Simulation summary

polar o-ZrO2 with 3.12% of the cations replaced by Ca and 1.56% of the O sites left vacant as compensation, film constrained in plane to the (111) net of the polar phase, biaxially strained by -1%, own lowest-energy orientation, alloy modeled by one Zr31CaO63 SQS / HSE06 on r2SCAN+rVV10 geometries (remark: not checked against measurements) / total energy relative to the ferroelectric orthorhombic (Pca2_1) film 0.0 meV per formula unit
bare Ru(0001), tetrakis(dimethylamido)hafnium adsorbed on a full inhibitor layer of (dimethylamino)trimethylsilane (bound by SiMe3(NMe2) → SiC5H14N* + ½ H2; 1.9 per nm²), 1.57 nm² cell / optB88-vdW//r2SCAN+rVV10 (remark: not checked against measurements) / molecular adsorption energy, E(surface + molecule) − E(surface) − E(molecule) -0.85 eV
dissociation of adsorbed SiHI3 into adsorbed SiHI2 and I on Cu(111) / r2SCAN+rVV10//rev-vdW-DF2 (remark: the same calculation in rev-vdW-DF2 missed its lab check; it probably has a faster way to split; a reactant or product has no intact minimum) / activation energy (Ea) relative to the adsorbed reactant state 0.02 eV / saddle-point energy with respect to the gaseous reactant -1.13 eV
SiH(NMe2)3 adsorbed on Si(111), with one H on each top Si atom, molecular adsorption, coverage 0.87 nm⁻² / r2SCAN+rVV10 (remark: not checked against measurements) / binding energy to the surface (negative if bound) -0.49 eV
gaseous IF3, name: iodine trifluoride / binary-encounter-Bethe (BEB) theory on Hartree-Fock orbitals with an ωB97M-V threshold (remark: not checked against measurements) / electron-impact TICS at 100 eV 6.58 Å² / electron-impact TICS at 200 eV 5.87 Å² / electron-impact TICS at 500 eV 3.79 Å² / electron-impact TICS at 1000 eV 2.39 Å²
AlCu3 in Pmmn, V_Al, with lattice parameters ordered a < b / RPBE + defect scattering theory (remark: not checked against measurements) / Tr(Δρ0)/(3c) (c → 0) 6.55 μΩ cm per at.%
amorphous multicomponent oxide with In, Ga and Zn cations in a mole ratio of 1:3:6, Ga atom (bonded to 4 O; 3.95 Å from the defect) at an O vacancy (charge +2; the missing O was bonded to 1 Ga and 3 Zn; nearest metals Zn at 2.1 Å, Ga at 2.3 Å, Zn at 2.5 Å, Zn at 2.6 Å and Zn at 3.1 Å) / LAK on r2SCAN geometries (remark: such values missed their lab check; a learned potential made the glass; includes a lasting rearrangement of the glass) / ⁷¹Ga quadrupole coupling constant (C_Q) -11.4 MHz
argutite (germanium(IV) oxide), B_O / DD-RSH-CAM / nearest-neighbor B-O distance (charge state +1) 1.46 Å / boron displacement from the lattice site in the +1 charge state 1.95 Å / nearest-neighbor B-Ge distance (charge state -1) 1.95 Å / boron displacement from the lattice site in the -1 charge state 0.06 Å
IrF5⁻ formation by electron attachment to gas-phase IrF6 with loss of a neutral fluorine atom / B2GP-PLYP-D3(BJ)//ωB97X-D3(BJ) (remark: not checked against measurements; includes a large, rough spin-orbit shift) / thermochemical reaction threshold ΔE(0 K) -1.83 eV
perovskite SrTiO3, (110) film at -2% biaxial strain, space group Imm2, pseudocubic axes a ≤ b, single domain at 0 K and fixed strain / r2SCAN+rVV10 with PBEsol's Born charges and ε∞ (remark: this method missed its lab check; functionals disagree on whether it's polar; seems to include a switch that may be irreversible; the cell is polar, so this may be a frozen ferroelectric's response; r2SCAN+rVV10 missed a lab check of how strain shifts anatase's soft mode; omits the quantum motion that keeps real SrTiO3 non-polar) / field-induced polarization perpendicular to the film at 1 MV/cm, for the softer field polarity 27.22 μC cm⁻² / energy stored per unit volume at a through-thickness field of 1 MV/cm of the softer polarity 5.87 J/cm³
the gas-phase dissociative electron attachment e⁻ + GeOI2 → GeOI + I⁻ / PBE0-D3(BJ)//ωB97X-D3(BJ) (remark: not checked against measurements) / thermochemical reaction threshold ΔE(0 K) -0.88 eV
RhAl (rhodium aluminide) in Pm-3m, substitutional Zr on the Rh sublattice at an anti-phase boundary on (110), 1/2[1-11] shift, after a sideways translation away from the ideal geometry / r²SCAN (remark: not checked against measurements) / ΔE_seg (site adjacent to the fault plane, nearest position, negative = segregation favored) -1.453 eV
alpha-quartz silicon(IV) oxide, Ge_Si–Al_Si complex, charge 0, spin 1/2, about C1 symmetry, nucleus: Si with 4 O at 1.60 to 1.62 Å, 3.89 Å from the atom with the most spin / HSE (remark: HSE06, which gave the structure, may spread the hole too far; the isotropic part lacks core polarization) / ²⁹Si Fermi contact term 7.31 MHz / anisotropic ²⁹Si hyperfine constant b (A∥ = a + 2b) -0.68 MHz
P at the Σ5 (210)[001] symmetric tilt grain boundary in bcc Mo, substituting for Mo, 1.13 solute atoms per nm² / r2SCAN + Landauer transport (remark: this method missed its lab check on pure metals' clean boundaries; may not be converged) / impurity-induced excess boundary resistance (resistance × area) 0.010 fΩ m² / resistance–area product (RA) 0.956 fΩ m² / mean electron reflectance 53.7 % / ballistic Landauer conductance per unit area 0.5613 ×10¹⁵ S/m²
monoclinic gallium sesquioxide, As_O, O sublattice position coordinated by 3 Ga atoms, mean separation 1.87 Å, total spin magnetization 1 μB (charge state +2), 0 μB (charge state +1), metastable state of the +2 defect / HSE (remark: one charge is never the lowest (negative U); such values missed their lab check) / Franck–Condon relaxation energy in charge state +2 after a vertical transition from charge state +1 1.00 eV / mean number of phonons emitted (Huang–Rhys factor) on relaxing in charge state +2 from the charge +1 geometry 30 / effective phonon energy ħΩ in charge state +2, along the +2/+1 configuration coordinate 26 meV / Franck–Condon relaxation energy in charge state +1 after a vertical transition from charge state +2 1.24 eV / mean number of phonons emitted (Huang–Rhys factor) on relaxing in charge state +1 from the charge +2 geometry 34 / effective phonon energy ħΩ in charge state +1, along the +2/+1 configuration coordinate 31 meV
TiBr* → Ti* + Br* on Al-terminated Al3Ti(110) / harmonic transition-state theory on r2SCAN+rVV10//rev-vdW-DF2 (remark: the same calculation in rev-vdW-DF2 missed its lab check on barriers; the saddle has no imaginary mode on a rigid slab; the program warned about an electronic state) / log10 of the site-normalized backward rate constant in s⁻¹ at unit coverages, 300 °C 9.9
Pt_6 cluster on the clean distorted cubic TaN(100) surface, most stable configuration found, no reaction with the surface / GGA-PBEsol (remark: the same calculation in r2SCAN+rVV10 missed its lab check; a soft, vacancy-free slab, unlike the real crystal) / Eb = [n E_adatom/slab − E_cluster/slab − (n − 1) E_slab]/n 0.82 eV / ΔE for detaching one adatom to infinite separation on the surface 1.43 eV / energy per atom relative to the bulk metal 0.44 eV / E_3 + E_3 − EN (adsorbed clusters, N the total number of atoms) 1.65 eV
vacancy of Sb in free-standing monolayer antimonene (buckled honeycomb) / HSE (remark: depends on the cell's size; not checked against measurements) / energy of formation when neutral, from solid antimony 1.76 eV / formation energy when neutral (with Sb from the monolayer itself) 1.82 eV
helium–strontium neutral-atom pair in isolation, lowest-lying state found, classical elastic scattering, repulsive part of the interaction, vs. relative kinetic energy / scalar-relativistic LDA (remark: not checked against measurements) / diffusion cross-section Q⁽¹⁾ at E = 100 eV 1.69 Å² / diffusion cross-section Q⁽¹⁾ at E = 300 eV 0.806 Å² / diffusion cross-section Q⁽¹⁾ at E = 1000 eV 0.298 Å² / diffusion cross-section Q⁽¹⁾ at E = 3000 eV 0.103 Å²
amorphous Si3N4 with 4.3 NH2 and 4.3 NH per nm², HfCl4 adsorbed on a full inhibitor layer of acetylacetone (enol) (bound by Hacac + NH2* → C5H7O2* + NH3; 3.4 per nm²), less one molecule per cell,, 1.16 nm² cell / transition-state theory on optB88-vdW//r2SCAN+rVV10 (remark: not checked against measurements; one patch of a glass that a learned potential made; the slab has a lower form; with estimated vibrations) / Arrhenius activation energy Ea,des for desorption of the intact molecule, T = 250 °C 1.56 eV / log10 of the first-order rate constant for molecular desorption in s⁻¹ at 150 °C 0.2 / log10 of the first-order rate constant for molecular desorption in s⁻¹ at 250 °C 3.8 / log10 of the first-order rate constant for molecular desorption in s⁻¹ at 350 °C 6.2
CuAl2 (copper dialuminide) in I4/mcm, V_Cu / r²SCAN / relaxation volume in a 192-site supercell -6.1 Å³ / shortest vacancy–Cu distance 2.33 Å
self-trapped hole center in the peroxide configuration (q = +2) in amorphous In-Ga-Zn oxide (3:1:2 cation ratio), on atoms within a few Å of an O site at the top of the valence band, originally bonded to Ga at 1.86 Å, Zn at 1.98 Å, Zn at 2.16 Å, In at 2.21 Å / DD-PBE0 (remark: a learned potential made the glass; not checked against measurements, and a related check on crystals missed; one site in one model) / (0/+2) CTL below the CBM 1.57 eV / (0/+2) CTL above the VBM 1.37 eV
reaction Rh(hfac)(CO)2* + O* → Rh(CF3C(O)CC(CF3)O)(CO)2* + OH* on Rh(211), hfac: hexafluoroacetylacetonate / harmonic transition-state theory on RPBE//rev-vdW-DF2 / log10 of the forward rate constant in s⁻¹ at 200 °C, per site at unit coverages -15.5 / log10 of the forward rate constant in s⁻¹ at 300 °C, per site at unit coverages -10.8 / log10 of the forward rate constant in s⁻¹ at 400 °C, per site at unit coverages -7.5 / log10 of the site-normalized backward rate constant in s⁻¹ at unit coverages, 300 °C -14.6
surface reaction *HCl → *Cl + *H on the Ir(111) surface already carrying 6.8 chlorine atoms per nm², 1.03 nm² surface supercell / harmonic transition-state theory on r2SCAN+rVV10//rev-vdW-DF2 (remark: the same calculation in rev-vdW-DF2 missed its lab check on clean surfaces' barriers) / log10 of the site-normalized backward rate constant in s⁻¹ at unit coverages, 300 °C 5.3